First-principles data

reaction Mo(CH2CHCH2)Cp(CO)2* → Mo(CH2CHCH2)(CO)2* + (Cp)* on Mo(321) precovered with 6.6 CO per nm², 1.67 nm² cell
functional: harmonic transition-state theory on RPBE//rev-vdW-DF2
remark: an adsorbate's ring lies on the surface, and has nearly left its metal; the barrier may be far too high, as the path may not begin at the reactant's lowest pose; the path may rise further; only an estimate, as no saddle converged; may be too fast, as any rise to the separated fragments isn't counted
log10 of the forward rate coefficient in s⁻¹ at 200 °C: -19.9
log10 of the forward rate coefficient in s⁻¹ at 300 °C: -13.9
log10 of the forward rate coefficient in s⁻¹ at 400 °C: -9.7